transition-state theory on r²SCAN+rVV10 predicts that the reaction C4H11O2Si* + H2O → C4H12O3Si + H* at a full inhibitor layer of butyltrihydroxysilane (bound by Si(nBu)(OH)3 + H* → SiC4H11O2* + H2O; 2.8 per nm²) on OH-terminated amorphous SiO$_2$ (4.1 OH nm⁻²) (cell footprint 1.45 nm², gas pressure set to 10 Pa) (remark: this method missed its lab check on layers' densities and losses; one patch of a glass that a learned potential made; the slab has a lower form) has a log10 of the desorption rate constant of the gaseous product in s⁻¹ at 250 °C of 8.5 and a log10 of the reaction probability per surface collision at 250 °C of -13.5.